First-principles data

| Compound | Space group | Case | Functional | Remark | Result |
|---|---|---|---|---|---|
| Pr4Sc3Ni3 | P63mc | interstitial N | DFT-r2SCAN | in a cell of 20 atoms | binding energy of one added N atom 3.50 eV; volume that one added N atom takes up -3.1 Å³ |
| Zr25Pd3Ge12 | P63/mcm | interstitial N | DFT-r2SCAN | - | binding energy of one added N atom 4.22 eV; volume that one added N atom takes up -3.7 Å³; change of the cell's net moment with one N atom added 0.00 μB |
| VAgAl | P4/nmm | interstitial N | DFT-r2SCAN | - | binding energy of one added N atom 1.79 eV; volume that one added N atom takes up 6.3 Å³; change of the cell's net moment with one N atom added 0.15 μB |
| Si3Ti3W2 | P63/mcm | interstitial N atom | DFT-r2SCAN | - | binding energy of one added N atom 4.01 eV; volume that one added N atom takes up -1.8 Å³; change of the cell's net moment with one N atom added 0.00 μB |
| Ge2PdTm5 | Cmcm | interstitial N atom | DFT-r2SCAN | 4f moments left out | binding energy of one added N atom 3.73 eV; volume that one added N atom takes up -6.5 Å³; change of the cell's net moment with one N atom added 0.00 μB |
| HfNi2Zr2 | C2/m | interstitial N atom | DFT-r2SCAN | - | binding energy of one added N atom 4.37 eV; volume that one added N atom takes up -0.3 Å³ |
| Al16Pd7Sc6 | Fm-3m | interstitial N atom | DFT-r2SCAN | - | binding energy of one added N atom 1.64 eV; volume that one added N atom takes up 13.0 Å³; change of the cell's net moment with one N atom added 0.00 μB |
| SrCa2Ga2Si2 | Immm | interstitial N | DFT-r2SCAN | in a cell of 14 atoms | binding energy of one added N atom 1.08 eV; volume that one added N atom takes up 10.3 Å³ |